{"formula": "P-decorated Σ9 [1-10] (221) symmetrical tilt GB in CsCl-type NiAl (P on Al sites)", "case": "1.35 solute atoms per nm²", "xc": "RPBE", "remark": "not checked against measurements; a lower structure may exist", "segregation energy from the same sort of site in bulk NiAl (negative if bound) (most stable site) [eV]": -0.93}